First-principles data

ωB97M-V with measured sublimation enthalpies run on reaction Ru(C6H6)(chd)(g) + 5/2 (CH3)3CNH2(g) → Ru(s) + 39/4 C2H4(g) + 5/2 HCN(g), chd: 1,3-cyclohexadiene (remark: this method missed its lab check) finished: reaction enthalpy ΔH at T = 298 K = 9.16 eV
ωB97M-V with measured sublimation enthalpies run on reaction MoHCp(CO)3(g) + 3/4 CH3OH(g) → Mo(s) + CpH(g) + 3/8 CH2CHCCH(g) + 3/2 CO2(g) + 3/4 HCHO(g) (remark: this method missed its lab check) finished: reaction enthalpy ΔH at T = 298 K = 0.21 eV